DFT results

crystal, symmetry, method, result
RbNaZnSe2, I-4m2, r²SCAN, "orientation-averaged phonon thermal conductivity at 300 K 0.666 W/m-K; κ_L perpendicular to c at 300 K 0.761 W/m-K; c-axis component of the lattice thermal conductivity tensor at 300 K 0.477 W/m-K; κ_l,avg (300 K, no isotope scattering) 0.668 W/m-K"
V5Pd, Cmmm, r²SCAN, lowest Γ-point phonon frequency excluding acoustic modes (imaginary reported as negative) 144.2 cm⁻¹